Computed values

compound, space group, system, functional, remark, result
SrPtZn, P4/nmm, -, PET-MAD-S 1.6 (machine-learned potential), without LO-TO splitting, highest optical phonon frequency at Γ 174 1/cm
NiAg3, Pmmm, -, PBEsol, without LO-TO splitting, highest optical phonon frequency at Γ 211 1/cm
Fe2Mn4GeSi, "P-4m2, tetragonal", under an applied pressure of 8 GPa, PBEsol+DMFT, -, calculated electronic band gap 0.00 eV
defect chalcopyrite manganese thiogallate, -, under biaxial strain of -1.5% in the (001) plane, PBEsol, without LO-TO splitting, highest optical phonon frequency at Γ 359 1/cm
Cu2Pd3Ge, "Cmmm, orthorhombic", uniaxial strain ∥ [010]: -2%, HSE06, -, electronic density of states near the Fermi level (within about 0.2 eV) 0.201 states/eV per atom; strain energy Es 1.941 meV per atom; uniaxial stress σ (positive in tension) -2.159 GPa
NbTa2CN2, "Pm, monoclinic", -, PET-OMat-S (machine-learned potential), without LO-TO splitting, highest optical phonon frequency at Γ 708 1/cm
LaAgGa2, R-3m, -, vdW-DF2, -, volume per atom 25.1 A^3/atom
Sc2PbSnO6, R3, +2% biaxial strain in the (0001) plane, HSE06, -, volume per atom 13.3 A^3/atom
AlCuW, "P4/nmm, tetragonal", -, r2SCAN, -, electronic density of states near the Fermi level (within about 0.4 eV) 0.382 states/eV per atom; max. Γ phonon freq. (computed cell) 309.1 1/cm
NiAuFe, "I4mm, tetragonal", -, HSE06, -, softest optical mode frequency at q = 0 (negative if unstable) 92.80 1/cm
ordered Sn0.5Si0.5O2, "Cmmm, orthorhombic", -, HSE06+BSE, -, BSE refractive index at 589 nm 1.950
In2S2Se, "I41md, tetragonal", -, PET-MAD-S 1.6 (machine-learned potential), without LO-TO splitting, highest optical phonon frequency at Γ 343 1/cm